Computed values

compound & case & method & remark & E_seg relative to the most stable bulk Ru site (negative = bound) [eV] \\
\hline
grain-boundary diffusion of Cu along the (20-21)[1-210] symmetric tilt boundary of hcp Ru & - & RPBE & the same calculation in r2SCAN missed its lab check & -0.56 \\
Cu diffusion along the coincidence interface of Ru(0001) with N-terminated TiN(111) & domain-matched at 16:13 surface unit cells, 13.9° twist, TiN carrying strains of 0.3% and 0.3% & r2SCAN meta-GGA & this method missed its lab check; an idealized interface; not relaxed in its magnetic state & -0.79 \\